Computed values

Formula & Symmetry & Case & Method & Result \\
\hline
BSe & Fmm2, No. 42 & - & r²SCAN+D3(BJ) & lowest Γ-point phonon frequency excluding acoustic modes (imaginary reported as negative) 123.4 cm-1 \\
Ir₃Cu & Cmmm, No. 65 & +2.4% [100] uniaxial strain, lateral dimensions fixed & PET-OMat-S (machine-learned potential) & lowest Γ-point phonon frequency excluding acoustic modes (imaginary reported as negative) 16.96 cm-1 \\
SrS₂ & Immm, No. 71 & - & N12 & lowest Γ-point phonon frequency excluding acoustic modes (imaginary reported as negative) 115.8 cm-1 \\
InMgCa & P4/nmm, No. 129 & - & GGA-PBEsol & lowest Γ-point phonon frequency excluding acoustic modes (imaginary reported as negative) 70.81 cm-1 \\
Ba2SrB2O6 & C2/m & - & GGA-PBEsol & lowest Γ-point phonon frequency excluding acoustic modes (imaginary reported as negative) 80.80 cm-1 \\
In₃Hg₃As₂PSe₃ & Cm, No. 8 & biaxially strained by +1.5% in the (010) plane & GGA-PBEsol & lowest Γ-point phonon frequency excluding acoustic modes (imaginary reported as negative) 30.00 cm-1 \\
Si₂C₃ & I-4m2, No. 119 & at p = 10 GPa & GGA-PBEsol & lowest Γ-point phonon frequency excluding acoustic modes (imaginary reported as negative) 232.2 cm-1; orientation-averaged phonon thermal conductivity at 300 K 126.2 W/(m·K); lattice thermal conductivity κ_⊥ (normal to c) at 300 K 136.3 W/(m·K); lattice thermal conductivity (κ_xx + κ_yy + κ_zz)/3 at 300 K with one isotope per element 135.9 W/(m·K) \\
Mg2PbZnSe4 & I-42m & on the lattice of Mg2HgZnSe4 & GGA-PBEsol & lowest Γ-point phonon frequency excluding acoustic modes (imaginary reported as negative) 16.57 cm-1 \\
MgKRbH₄ & I4mm, No. 107 & at p = 20 GPa & r2SCAN meta-GGA & lowest Γ-point phonon frequency excluding acoustic modes (imaginary reported as negative) 118.4 cm-1; mean electronic dielectric constant ε_∞ 3.397; isotropically averaged refractive index n(λ → ∞) 1.843; linear birefringence (e-ray index minus o-ray index) -0.013 \\
CdMgGe₂P₄ & I-4, No. 82 & - & PET-MAD-S 1.6 (machine-learned potential) & lowest Γ-point phonon frequency excluding acoustic modes (imaginary reported as negative) 83.31 cm-1; orientation-averaged phonon thermal conductivity at 300 K 12.16 W/(m·K); lattice thermal conductivity κ_⊥ (normal to c) at 300 K 12.51 W/(m·K); c-axis phonon thermal conductivity κ_ph at T = 300 K 11.46 W/(m·K); lattice thermal conductivity (κ_xx + κ_yy + κ_zz)/3 at 300 K with one isotope per element 12.71 W/(m·K) \\
Sc3Hf2AlRh6 & Immm & -3.6% biaxial strain in the (010) plane & r2SCAN meta-GGA & lowest Γ-point phonon frequency excluding acoustic modes (imaginary reported as negative) 94.26 cm-1 \\
BiIrLaO₆ & P312, No. 149 & - & r2SCAN meta-GGA & lowest Γ-point phonon frequency excluding acoustic modes (imaginary reported as negative) 76.70 cm-1 \\
CuPtCaSr & F-43m, No. 216 & - & PET-MAD-S 1.6 (machine-learned potential) & lowest Γ-point phonon frequency excluding acoustic modes (imaginary reported as negative) 62.26 cm-1 \\
Cu₂LiCsBr₄ & I222, No. 23 & under uniaxial strain of +0.5% in the [100] direction & r2SCAN meta-GGA & lowest Γ-point phonon frequency excluding acoustic modes (imaginary reported as negative) 14.70 cm-1; mean electronic dielectric constant ε_∞ 3.014; isotropically averaged refractive index n(λ → ∞) 1.736 \\
L12 InPt₃ & - & under uniaxial strain of +0.75% in the [111] direction & r2SCAN meta-GGA & lowest Γ-point phonon frequency excluding acoustic modes (imaginary reported as negative) 96.35 cm-1 \\
CaYRh2 & P4/mmm & - & GGA-PBEsol & lowest Γ-point phonon frequency excluding acoustic modes (imaginary reported as negative) 113.2 cm-1; ρ_ab (phonon-limited, 300 K) 4.180 uOhm cm; phonon-limited electrical resistivity ρ_c at 300 K 4.218 uOhm cm; electron-phonon interaction constant lambda 0.115; average distance an electron travels between collisions at 300 K 31.06 nm \\
CuZr₂B₂ & Cmmm, No. 65 & - & GGA-PBEsol & lowest Γ-point phonon frequency excluding acoustic modes (imaginary reported as negative) 162.4 cm-1; electron-phonon interaction constant lambda 0.410; average distance an electron travels between collisions at 300 K 6.029 nm \\
Ni4Sn5Ge3 & P-43m & +1.6% uniaxial strain along [001] & r2SCAN meta-GGA & lowest Γ-point phonon frequency excluding acoustic modes (imaginary reported as negative) 57.34 cm-1 \\
RuV₃ & Immm, No. 71 & cell parameters taken from Nb₃Ru & PET-MAD-S 1.6 (machine-learned potential) & lowest Γ-point phonon frequency excluding acoustic modes (imaginary reported as negative) 81.87 cm-1 \\
SrB₂S₄ & Cccm, No. 66 & - & GGA-PBEsol & lowest Γ-point phonon frequency excluding acoustic modes (imaginary reported as negative) 51.90 cm-1; mean electronic dielectric constant ε_∞ 5.136; orientation-averaged phonon thermal conductivity at 300 K 7.699 W/(m·K); lattice thermal conductivity (κ_xx + κ_yy + κ_zz)/3 at 300 K with one isotope per element 7.906 W/(m·K); isotropically averaged refractive index n(λ → ∞) 2.266 \\
AlGaBa₂ & R3m, No. 160 & biaxially strained by +4.5% in the (0001) plane & GGA-PBEsol & lowest Γ-point phonon frequency excluding acoustic modes (imaginary reported as negative) 41.04 cm-1 \\
rock-salt TiC & - & under uniaxial strain of +1% in the [110] direction & GGA-PBEsol & lowest Γ-point phonon frequency excluding acoustic modes (imaginary reported as negative) 524.6 cm-1 \\
Au₄AgZr & F-43m, No. 216 & - & MACE-MPA-0 (machine-learned potential) & lowest Γ-point phonon frequency excluding acoustic modes (imaginary reported as negative) -46.55 cm-1 \\
Sc3Pt2Al & Immm & -2% biaxial strain in the (001) plane & GGA-PBEsol & lowest Γ-point phonon frequency excluding acoustic modes (imaginary reported as negative) 61.34 cm-1 \\
SnAl₂Mn₃ & P-3m1, No. 164 & - & r2SCAN meta-GGA & lowest Γ-point phonon frequency excluding acoustic modes (imaginary reported as negative) 98.30 cm-1 \\
Ac4N2S3 & C2/m & - & r2SCAN meta-GGA & lowest Γ-point phonon frequency excluding acoustic modes (imaginary reported as negative) 61.78 cm-1; mean electronic dielectric constant ε_∞ 5.494; isotropically averaged refractive index n(λ → ∞) 2.344 \\
Ga₂In₃AsSb₄ & Imm2, No. 44 & - & GGA-PBEsol & lowest Γ-point phonon frequency excluding acoustic modes (imaginary reported as negative) 32.55 cm-1; orientation-averaged phonon thermal conductivity at 300 K 8.812 W/(m·K); lattice thermal conductivity (κ_xx + κ_yy + κ_zz)/3 at 300 K with one isotope per element 8.865 W/(m·K) \\
AgPbTeF & P4/nmm & - & GGA-PBEsol & lowest Γ-point phonon frequency excluding acoustic modes (imaginary reported as negative) 37.56 cm-1; mean electronic dielectric constant ε_∞ 12.18; isotropically averaged refractive index n(λ → ∞) 3.489 \\
SnTaZrTe₆ & P3m1, No. 156 & - & r²SCAN+D3(BJ) & lowest Γ-point phonon frequency excluding acoustic modes (imaginary reported as negative) 17.48 cm-1 \\
Ir3In & Pm-3m & on the lattice of Pt3In & DFT-LDA & lowest Γ-point phonon frequency excluding acoustic modes (imaginary reported as negative) 84.51 cm-1 \\
ZrHfGe₂O₈ & I-4m2, No. 119 & biaxially strained by +1.5% in the (100) plane & GGA-PBEsol & lowest Γ-point phonon frequency excluding acoustic modes (imaginary reported as negative) 119.5 cm-1; mean electronic dielectric constant ε_∞ 4.490; isotropically averaged refractive index n(λ → ∞) 2.119 \\
HgLiBr₃ & C2/m, No. 12 & biaxially strained by +1% in the (001) plane & HSE06+D3(BJ) & lowest Γ-point phonon frequency excluding acoustic modes (imaginary reported as negative) 16.50 cm-1 \\